MACE-MPA-0 (machine-learned potential) predicts that a neutral Ni vacancy (next to 8 Co and 4 Ni) in Co3PdNi3 in I4mm (35-atom cell, from the pure elements) has a formation energy of 1.90 eV.

hybrid DFT (HSE06) predicts that Ag substituting for W in scheelite-type BaWO4 in I41/a (1 in 8) has a calculated widest gap near the Fermi level of 2.072 eV, a calculated gap between filled and empty levels of 1.297 eV, a net spin moment of the cell of 3 μB and a largest spin moment on one atom of 0.580 μB.

hybrid DFT (HSE06) predicts that a neutral Cd(Sn) center in SnCd2SiO6 in R3 (40 atoms per supercell, pure elements as reference) has a formation energy of 5.62 eV.

GW (G0W0 from PBEsol) predicts that dolomite-type MgSrC2O6 has a calculated widest gap near the Fermi level of 8.215 eV and a calculated gap between filled and empty levels of 8.215 eV.

r2SCAN+rVV10 predicts that Sn3Ni3Au in Cm (remark: doubtful: it includes the strain energy of another functional's geometry) has a formation energy of -0.14 eV/atom.

DFT (r2SCAN) predicts that Zn substituting for Mn in CuMn2S4 in I41/amd (1 in 8) has a lattice constant a of 6.998 Å, a lattice constant c of 9.834 Å, a mean distance from the doped site to its 6 nearest neighbours of 2.468 Å and a change in volume per atom of -0.582 %.

DFT (r2SCAN) predicts that a neutral Mn-on-Zn antisite in Zr2MnZn in P4/mmm (32-atom cell) has a mean outward shift of the defect site's first shell of neighbours of -0.059 Å and a largest shift of a host atom of 0.061 Å.

BEEF-vdW predicts that a (10-10) slab of Cu4PtCo in P-3m1 (13.5 Å thick) has a work function of 4.92 eV.

DFT-PBEsol predicts that a (010) slab of SnPt2SrAs in P21/m (8.9 Å thick) has a surface energy of 0.79 J/m2.

hybrid DFT (HSE06) predicts that a neutral N vacancy (next to 2 In, 2 Sc and 2 Y) in Y2Sc5InN8 in P4/mmm (32-atom cell) has a calculated widest gap near the Fermi level of 0.410 eV and a calculated gap between filled and empty levels of 0.000 eV.

DFT (r2SCAN) predicts that a (100) slab of ordered InP0.8Sb0.2 in Imm2 (8.5 Å thick) has an electron affinity of 3.81 eV.

DFT-PBEsol predicts that a Bi(P) center (site 3 of 3) in In4P2AsSb in Pmm2 (substitution level 1/8) has a substitution energy of 0.59 eV.

rev-vdW-DF2 gives a two-dimensional (2D) nanosheet of Bi2CaO4 in R-3m (1L nanosheet) an electron affinity of 1.74 eV.

DFT (r2SCAN) gives Pb2BeMgAs4 in I-4 a volume of 26.1 Å³/atom.

hybrid DFT (HSE06) predicts that a Sn(In) center in AlInLa in P31m (substitution level 1/9) has a substitution energy of -0.20 eV.

MS2 gives an Ir(Ag) center in Cu2AgPS4 in Pmn21 (substitution level 1/4) a net spin moment of the cell of 2 μB and a largest spin moment on one atom of 0.902 μB.

BLYP predicts that TlLa5S4 in I4/m has a density of states within about 0.4 eV of the Fermi level of 0.538 states/eV per atom.

HSEsol gives a (11-20) slab of Cd2MgSTe2 in P3m1 (11.0 Å thick) an electron affinity of 3.83 eV.

N12 predicts that a slab cut parallel to the (11-20) plane of TaLaSi3 (thickness t ≈ 9 Å (ordered-cell indices)) has a work function of 4.10 eV.

PET-MAD-S 1.6 (machine-learned potential) predicts that a neutral H(i) center in Sc8As3Te4S in R-3m (32 atoms per supercell, pure elements as reference) has a formation energy of 0.43 eV.

DFT-PBEsol predicts that a (001) slab of CrHf2N3 in I4/mmm (6.6 Å thick) has a magnetic moment of 0.43 μB/atom.

HSEsol predicts that the (100) surface of Ba2HgSb2 in Cmc21 (9.7 Å film) has an electron affinity of 2.72 eV.

r2SCAN+D3(BJ) gives ZrHfS2Se2 in Cm (remark: doubtful) an electron effective mass of 0.60 m_e.

rVV10 predicts that a two-dimensional (2D) nanosheet of GeI2 in P63mc (2L) has an electron effective mass of 0.22 m_e.